Simulation summary

1. Mg₃Cu₃S₄Te₂ [P3m1], under 4 GPa pressure: r²SCAN density of states within about 0.4 eV of the Fermi level 0.523 states/eV per atom
2. CoNiAs (cobalt nickel arsenide) [P4/nmm]: vdW-DF2 (remark: doubtful: the average over energy may be far from the value at the Fermi level itself, and can even change the other way) density of states within about 0.4 eV of the Fermi level 0.857 states/eV per atom
3. Ag₄Cu₄BiSb₃ (silver copper bismuth antimonide) [P4̄3m]: r²SCAN-L density of states within about 0.4 eV of the Fermi level 0.385 states/eV per atom, energy of mixing from AgCuSb and AgCuBi in the F-43m structure -0.315 meV/atom
4. Nb₃CuAu₂Zn₆ intermetallic [Cmmm]: vdW-DF-cx density of states within about 0.4 eV of the Fermi level 0.410 states/eV per atom
5. BaSr2Zn [I4/mmm]: HSE density of states within about 0.4 eV of the Fermi level 0.877 states/eV per atom, shear modulus (Hill average) 10.41 GPa, Young's modulus (Hill average) 25.19 GPa, highest zone-centre vibration of the computed cell 104.6 cm⁻¹, energy of mixing from Sr3Zn and Ba3Zn in the P4/mmm structure -12.33 meV/atom, Poisson's ratio (Hill average) 0.209
6. PtPd₃Mn₄ intermetallic [I4/mmm], under uniaxial strain of -1.2% in the [100] direction: HSE density of states within about 0.4 eV of the Fermi level 0.255 states/eV per atom, largest spin moment on one atom 4.479 μB, energy relative to the unstrained cell 0.856 meV/atom, uniaxial stress, positive in tension -1.530 GPa
7. Ti₆In₂CN [Fm3̄m]: r²SCAN density of states within about 0.4 eV of the Fermi level 0.900 states/eV per atom, shear modulus (Hill average) 65.39 GPa, Young's modulus (Hill average) 172.7 GPa, highest zone-centre vibration of the computed cell 623.8 cm⁻¹, energy of mixing from Ti3InN and Ti3InC in the Pm-3m structure -4.787 meV/atom, Poisson's ratio (Hill average) 0.321
8. Zr₆CB₅ [P4/mmm]: TM density of states within about 0.4 eV of the Fermi level 0.544 states/eV per atom
9. NbSn₃S₈ (niobium tin sulfide) [P3̄m1], under 1 GPa pressure: HISS density of states within about 0.4 eV of the Fermi level 0.249 states/eV per atom
10. Cd₇S₂Se₂Te₃ [C2/m]: optB88-vdW density of states within about 0.4 eV of the Fermi level 0.264 states/eV per atom
11. Ba₆InGaO₁₀ (barium indium gallium oxide) [I4̄2m], -1.5% (001) biaxial strain: rev-vdW-DF2 density of states within about 0.4 eV of the Fermi level 1.040 states/eV per atom
12. ZrSc3Au4 [I4mm]: GGA-PBEsol density of states within about 0.4 eV of the Fermi level 0.997 states/eV per atom, highest zone-centre vibration of the computed cell 222.0 cm⁻¹